a-Ru35W65, structure obtained by quenching the liquid; r2SCAN on PBEsol geometries (remark: one sample is partly crystalline; a learned potential made the glass); electronic density of states at the Fermi energy: 0.74 states/(eV atom)
amorphous ternary oxide containing indium and zinc in a mole ratio of 1 to 2, metal atom (of those within 4 Å) whose 1s level changes most at an O vacancy (charge +2); HSE06 ΔSCF on r2SCAN geometries (remark: not checked against measurements; a learned potential made the glass; some sites include a lasting rearrangement of the glass); 1-standard-deviation spread of the Zn 2p XPS chemical shift over the 22 sites at which that atom is zinc: 0.37 eV
gas-phase abstraction Ir(EtCp)(CO)2 + Cl → Ir(cyclo[C(CHCH3)CHCHCHCH])(CO)2 + HCl; ωB97X-D3(BJ); r(C–H) of the reacting bond in the first reactant: 1.10 Å; Mayer's bond order for the reacting carbon-hydrogen bond in the first-listed reactant: 0.94; q(Ir) (Hirshfeld, reactant 1): 0.04 e; net atomic charge on the first reactant's reaction-site C from Hirshfeld population analysis: -0.07 e
Ge solute at the Ru(0001)∥bcc-Ta(110) CSL interface, most open Ru site, substitutional, solute density 1 per 0.76 nm², matching ratio 6:5 surface cells, θ = 19.5°, Ta strain of 0.2% and -1.8%; r2SCAN (remark: not checked against measurements; an idealized interface, with no sites tried inside the Ta); energy of the segregated solute minus that of the solute on a substitutional site in bulk Ru: -0.47 eV
reactant complex of the gas-phase reaction Ru(cymene) + Si(OH)3(Si(OH)3) → Ru(Si(OH)3)2(cymene), triplet; second reactant: a molecular model of an oxygen vacancy, which is an Si-Si bond; surface modeled: silica; cymene: p-cymene; r2SCAN-D4//ωB97X-D3(BJ) (ωB97X-V for some structures) (remark: not checked against measurements); relative enthalpy at 298 K (vs. separated reactants): -106.5 kJ/mol
Ti(CH3)Cl3 + (CH3)3CNH2 → Ti((CH3)3CNH)Cl3 + CH4 (protonolysis, gas phase); transition-state theory with Eckart tunneling on PBE0-D3(BJ)//ωB97X-D3(BJ) (remark: the same calculation in ωB97M-V missed its lab check on rates); log10(k_∞/cm³ molecule⁻¹ s⁻¹) at 100 °C: -22.4; log10(k_∞/cm³ molecule⁻¹ s⁻¹) at 200 °C: -21.2; log10(k_∞/cm³ molecule⁻¹ s⁻¹) at 300 °C: -20.3; log10(k_∞/cm³ molecule⁻¹ s⁻¹) at 400 °C: -19.6
Si(100)-(2×1):Cl with one Cl on each dimer atom, etch step (*O)2(*SiCl)SiCl + Cl(g) → (*O)(*SiCl)SiCl2 + *O• (Cl• breaking the Si-O back bond, from the Si side; O inserted in two of its back bonds), 1.18 nm² supercell; r2SCAN+rVV10 (remark: not checked against measurements; without the halogen atom's spin-orbit coupling); adsorption energy of the reactant in the initial state, negative when bound: -0.31 eV
the gas-phase dissociative electron attachment e⁻ + ScCp2Br → ScCpBr⁻ + Cp; r2SCAN-D4//ωB97X-D3(BJ) (remark: not checked against measurements; a ground state's spin is unsure); reaction threshold energy from thermochemistry at 0 K: 3.31 eV
bare TiN(100), Si atom (bonded to 2 F, and to N of the surface) of intact adsorbed SiF2, coverage 0.86 per nm²; r2SCAN on r2SCAN+rVV10 geometries; Q_Bader of Si (ground state): 1.69 e; q_Bader(Si) with the core hole (hole charge included): 1.59 e; Bader electrons gained by the adsorbate upon core-hole creation (overestimates the charge transfer): 0.95
monoclinic β-Ga2O3 (C2/m) with 4.17% of the Ga atoms replaced by Re (1.6×10²¹ cm⁻³), periodically repeated neutral dopants, site with 6 O neighbors and point symmetry m, r2SCAN lattice constants of the pristine host, no SOC; r2SCAN (remark: not checked against measurements; dopant states pin the Fermi level, so the carrier count is an estimate); mean energy of the second-lowest minority-spin rhenium d level in the conduction band above the valence band maximum: 4.79 eV; lower edge of the second-lowest minority-spin Re d band in the conduction band relative to the VBM: 4.61 eV; E_max of the second-lowest minority-spin Re d level in the CB, referenced to the valence band maximum: 5.01 eV; fractional occupancy of the second-lowest Re d-derived level in the conduction band, minority spin: 0.0 %; localisation on Re of the next-to-lowest minority-spin Re d level in the conduction band: 73 %
SiH3CH3 adsorbed on Si-terminated Mo3Si(110) precovered with 8.9 Cl per nm², 1.35 nm² cell; rev-vdW-DF2 (remark: this method missed its lab check on clean surfaces); adsorption energy E_ads (negative = bound): -0.21 eV
h-boron nitride (space group P63/mmc, hexagonal), magnesium-on-boron substitution (MgB), net magnetization 1 μB (q = 0), 0 μB (q = -1); HISS (remark: it has rearranged away from the named sites; such barriers missed their lab check, and real ones can be far lower); nonradiative hole capture barrier in the Marcus approximation, charge state -1 before capture: 0.65 eV